r2SCAN meta-GGA predicts that GaAgAuSc (F-43m) has a lattice constant a of 6.547 Å, a density of 9.930 g/cm³, a mean distance to the nearest neighbour of 2.835 Å and a shortest distance between two atoms of 2.835 Å. HSE06 hybrid DFT gives In8As3Sb5 (R3m) a calculated gap between filled and empty levels of 0.020 eV. r2SCAN meta-GGA gives a neutral Na vacancy in Cs3Na3As2 (R-3m) (32-atom cell, from the pure elements) a defect formation energy of 1.20 eV. MACE-MPA-0 (machine-learned potential) gives a Co_Pt center (next to 4 Mg and 8 Pt) in BiPt6Mg (P4/mmm) (1-in-24 replacement) a substitution energy of 0.67 eV. rVV10 predicts that a sheet of HfVSe3Te (Cm) (2 layers) has a mean distance to the nearest neighbour of 2.624 Å, a height between the outermost atoms of 9.999 Å and a mean spacing of the layers of 6.463 Å. PET-OMAD-S (machine-learned potential) predicts that Ti3ZrGe2 (Fmm2) has a bulk modulus of 121 GPa. r²SCAN+D3(BJ) gives a neutral V_Hf center (site 3 of 3) in Ti2Hf3S2Se8 (P3m1) (45-atom supercell, elemental reference states) a defect formation energy of 8.03 eV. r²SCAN+SOC predicts that the (010) surface plane of Ir2Ca3Ge4 (C2/m) (6.4 Å thin film) has an electron affinity of 3.87 eV.